DFT results

When TiAg₂MgS₄ (I-4) is calculated with r²SCAN+D3(BJ)-ATM, the total (electronic + ionic) dielectric constant is 9.6.

We ran optB88-vdW on HgGeSb₂ (R-3m) (remark: without LO-TO splitting) and found that its top zone-centre optical mode is 134 1/cm.

When AuNiTaTi (P4mm) is calculated with optB88-vdW, the E_f is -0.35 eV/atom.

When CaBa₃S₄ (P4/mmm) (using the Ba₃CaSe₄ cell parameters) is calculated with DFT-PBEsol (remark: without LO-TO splitting), the top zone-centre optical mode is 257 1/cm.

When GaAlZn₃CdAg₂S₈ (P1) is calculated with DFT-r2SCAN, the mean atomic volume is 21.2 Å3/atom.

We ran DD-RSH-CAM on Al₅P₃As₂ (C2) and found that its theoretical smallest valence-to-conduction band gap at the same k-point is 2.712 eV.

When CaAgAsO₄ (I-4) is calculated with DFT-HSE06, the theoretical bandgap energy is 3.22 eV.

When MgCdZn3S5 (R3m) (+1% biaxial strain in the (0001) plane) is calculated with DFT-PBEsol, the total (electronic + ionic) dielectric constant is 8.9.

When RhV (Cmmm) is calculated with vdW-DF2 (remark: without LO-TO splitting), the top zone-centre optical mode is 284 1/cm.

We ran DFT-HSE06 on Bi₃AuCu₂Ca₆ (Immm) (remark: doubtful: the k-points may have missed a band edge, or a crossing of bands) and found that its theoretical bandgap energy is 0.24 eV.

When Bi₄GaIn₃ (P-4m2) is calculated with vdW-DF2, the mean atomic volume is 42.5 Å3/atom.

When SiS₂ (P4₂/mnm) is calculated with rSCAN (remark: doubtful: the gap is so narrow that the bands may be crossed or inverted), the theoretical bandgap energy is 0.14 eV.

We ran DFT-PBEsol on ZnBeTe₂ (Cm) and found that its average electronic part of the relative permittivity is 8.263 and its directionally averaged long-wavelength refractive index is 2.874.

We ran DFT-r2SCAN on Zn₂STe (P3m1) (+1.5% [0001] uniaxial strain) and found that its strain energy per atom is 1.631 meV atom⁻¹ and its σ (uniaxial, tension positive) is 1.566 GPa.

When PbSnSi₂O₈ (C2/m) is calculated with DFT (LDA), the mean atomic volume is 10.1 Å3/atom.

When ZrGeS₂Se₂ (P-3m1) is calculated with rVV10, the shear modulus (VRH average) is 17.99 GPa, the modulus of elasticity (Hill average) is 46.28 GPa, the C11 is 111.6 GPa, the C12 is 35.41 GPa, the C13 is 11.24 GPa and the C33 is 38.49 GPa.

When MnGaP2O8 (C2) is calculated with DFT-HSE06, the density is 3.052 g/cc, the average distance from each atom to its closest neighbor is 1.582 Å, the length of lattice vector a is 6.064 Å, the b is 7.629 Å, the c-axis lattice parameter is 7.405 Å and the angle between the a and c axes of the conventional cell is 92.17 degrees.

When LaAuO₂ (R-3m) is calculated with DFT-r2SCAN, the density is 7.875 g/cc, the average distance from each atom to its closest neighbor is 2.112 Å, the length of lattice vector a is 3.882 Å, the c-axis lattice parameter is 17.83 Å and the ⟨dNN⟩ (Au site, 2-fold coordination) is 2.001 Å.

When Mn₃Si (P6₃/mmc) (using the Mn₃Ge cell parameters) is calculated with DFT-PBEsol, the frequency of the lowest Γ-point optical mode (negative values denote imaginary frequencies) is 140.2 1/cm.

When Li₃SbO₄ (P-43n) is calculated with TM, the CBM effective mass is 0.49 m₀.

When Zn5STe4 (R3m) is calculated with r²SCAN0, the theoretical smallest valence-to-conduction band gap at the same k-point is 2.355 eV.

When Al₂GaP₂As (I-4m2) is calculated with GFN1-xTB (tight binding), the incompressibility is 68 GPa.

When W₄Zn₃CdO₁₆ (P2) (+2% (100) biaxial strain) is calculated with DFT-r2SCAN, the strain energy per atom is 5.175 meV atom⁻¹ and the average in-plane normal stress (+ tensile, − compressive) is 3.291 GPa.

We ran DFT-HSE06 on GeSiO₄ (Cc) (remark: doubtful: it includes the strain energy of another functional's geometry) and found that its E_f is -2.29 eV/atom.